First-principles data

Calculations on monoclinic Cs3RbGa4S8 (cesium rubidium gallium sulfide) (C2, monoclinic) with r2SCAN0 (remark: doubtful: it includes the strain energy of another functional's geometry) yield an energy relative to the composition-weighted average of CsGaS2 and RbGaS2 in their C2/c forms of 1.903 meV/atom.
Calculations on monoclinic CsRbGa2S4 (cesium rubidium gallium sulfide) (C2, monoclinic) with r2SCAN0 (remark: doubtful: it includes the strain energy of another functional's geometry) yield an energy relative to the composition-weighted average of CsGaS2 and RbGaS2 in their C2/c forms of 3.809 meV/atom.